When a (001)-oriented surface of Ta$_{3}$Mo (space group Imma, no. 74) (9.2 Å film) is calculated with DFT (r2SCAN), the work function is 4.92 eV.

When the (110) surface of TiVO4 (space group C2221) (9.2 Å film) is calculated with DFT (PBEsol), the work function is 5.14 eV.

When a (100)-oriented surface of Nb$_{8}$Mn (space group I4/mmm, no. 139) (14.5 Å film) is calculated with optB88-vdW, the work function is 3.36 eV.

When a thin (11$\bar{2}$0)-oriented layer of YNi$_{2}$Ga (about 12 Å thick (on the ordered crystal's own axes), with Sn for the outermost Ga) is calculated with MVS, the work function is 4.40 eV.

We ran DFT (PBEsol) on the (110) surface of MnRhNiGa (space group F-43m) (8.3 Å film) and found that its work function is 4.77 eV.

When the (110) surface of CoNiZnGe (space group F-43m) (4.0 Å film) is calculated with hybrid DFT (HSE06), the work function is 4.57 eV.

We ran SOGGA on a (11$\bar{2}$0)-oriented surface of diiron silicide (Fe$_{2}$Si) (space group P$\bar{3}$m1, no. 164) (7.8 Å film) and found that its work function is 4.94 eV.

We ran DFT (PBEsol) on a (110)-oriented surface of CoGaGe (space group F$\bar{4}$3m, no. 216) (7.9 Å film) and found that its work function is 4.64 eV.

When a (100)-oriented surface of HfRuPdGa (space group I$\bar{4}$m2, no. 119) (10.5 Å film) is calculated with WC, the work function is 4.27 eV.

When a (110)-oriented surface of Sc$_{4}$PtIn$_{3}$ (space group P4/mmm, no. 123) (6.8 Å film) is calculated with DFT (PBEsol), the work function is 3.91 eV.

When a (110)-oriented surface of VIr$_{2}$Zn (space group P4/mmm, no. 123) (3.9 Å film) is calculated with rev-vdW-DF2, the work function is 5.13 eV.

When a (10$\bar{1}$0)-oriented surface of Sc$_{3}$CoGa$_{3}$Sn$_{2}$ (space group P$\bar{6}$2m, no. 189) (12.0 Å film) is calculated with DFT (PBEsol), the work function is 3.87 eV.

We ran MVS on a (110)-oriented surface of HfNbMn$_{2}$ (space group P4/mmm, no. 123) (6.5 Å film) (remark: doubtful) and found that its work function is 4.46 eV.

We ran DFT (PBEsol) on a (010)-oriented surface of Hf$_{3}$PTe$_{3}$ (space group P2$_{1}$/m, no. 11) (7.6 Å film) and found that its work function is 4.15 eV.

We ran DFT (PBEsol) on a (11$\bar{2}$0)-oriented surface of Pd$_{2}$AsTe (space group P$\bar{6}$m2, no. 187) (4.0 Å film) (remark: doubtful) and found that its work function is 4.57 eV.

We ran DFT (r2SCAN) on a (100)-oriented surface of CoTi$_{2}$Ge$_{2}$ (space group P4/mbm, no. 127) (12.1 Å film) and found that its work function is 4.00 eV.

We ran HSE12 on a (110)-oriented surface of TiNb (space group P4/mmm, no. 123) (7.2 Å film) and found that its work function is 4.92 eV.

We ran HISS on a thin (010)-oriented layer of Sc$_{2}$PtPdGa$_{4}$ (about 8 Å thick (on the ordered crystal's own axes), with In for the outermost Ga) (remark: doubtful) and found that its work function is 4.51 eV.

We ran mBEEF on a (110)-oriented surface of Ti$_{5}$In$_{4}$ (space group I4/mmm, no. 139) (21.4 Å film) and found that its work function is 4.57 eV.

When a (101)-oriented surface of Y$_{3}$ScAg$_{2}$ (space group P4/mmm, no. 123) (13.6 Å film) is calculated with r2SCAN+D3(BJ)-ATM, the work function is 3.43 eV.

When a (10$\bar{1}$0)-oriented surface of HfRh$_{3}$Ge$_{2}$ (space group P6$_{3}$/mmc, no. 194) (11.0 Å film) is calculated with DFT (r2SCAN), the work function is 4.64 eV.

When a (110)-oriented surface of FePdAl$_{2}$ (space group P4/mmm, no. 123) (4.1 Å film) is calculated with DFT (PBEsol), the work function is 4.51 eV.

When the (11-20) surface of La3Bi2S (space group P-3m1) (4.5 Å film) is calculated with DFT (PBEsol), the work function is 3.07 eV.

When a (010)-oriented surface of NiCu$_{2}$Sn$_{4}$ (space group C2/m, no. 12) (10.3 Å film) is calculated with HSEsol, the work function is 4.52 eV.

We ran DFT (PBEsol) on a (11$\bar{2}$0)-oriented surface of RuIr (space group P$\bar{6}$m2, no. 187) (5.4 Å film) and found that its work function is 4.79 eV.

When a (010)-oriented surface of Nb$_{3}$W$_{3}$Mo$_{2}$ (space group Immm, no. 71) (9.0 Å film) is calculated with DFT (r2SCAN), the work function is 4.59 eV.

We ran DFT (r2SCAN) on a thin (100)-oriented layer of Ta$_{3}$W$_{2}$Mo (about 8 Å thick (on the ordered crystal's own axes), with Nb for the outermost W) and found that its work function is 3.66 eV.

We ran GAM on a (010)-oriented surface of LaY$_{2}$RhPd$_{2}$Sn$_{3}$ (space group Amm2, no. 38) (12.9 Å film) and found that its work function is 3.24 eV.

When a (001)-oriented surface of zirconium monogermanide (ZrGe) (space group Pnma, no. 62) (10.7 Å film) is calculated with hybrid DFT (HSE06), the work function is 3.74 eV.

We ran DFT (r2SCAN) on a (010)-oriented surface of MgIn$_{2}$ (space group Cm, no. 8) (10.0 Å film) and found that its work function is 3.75 eV.

We ran DFT (r2SCAN) on a (001)-oriented surface of Pd$_{6}$Al$_{5}$ (space group Immm, no. 71) (6.4 Å film) and found that its work function is 4.78 eV.

When a (010)-oriented surface of Ca$_{2}$In (space group Pnma, no. 62) (10.6 Å film) is calculated with DFT (r2SCAN), the work function is 3.09 eV.